Calculated properties

Formula; Symmetry; System; Functional; Remark; Result
Ag4AuNiSn2; P-4m2, tetragonal; -; TPSS; doubtful; D(EF) 0.358 states/eV per atom
WReS2Se2; P-6m2, hexagonal; at p = 2 GPa; optB88-vdW; doubtful; D(EF) 0.436 states/eV per atom
CoTe; P63/mmc, hexagonal; -; r²SCAN+SOC; -; D(EF) 0.660 states/eV per atom
TlBPAs; R3m; -3% biaxial strain in the (11-20) plane; DFT-PBEsol; -; "D(EF) 0.117 states/eV per atom; elastic strain energy 16.72 meV atom⁻¹; mean in-plane stress (negative in compression) -4.714 GPa"